- Be3 Mg1 S2 Te2 (R3m): MACE-MPA-0 (machine-learned potential) lowest zone-centre optic mode frequency (negative when imaginary) 53.72 cm-1
- TaNbN2 (Pmm2): LDA lowest zone-centre optic mode frequency (negative when imaginary) 212.7 cm-1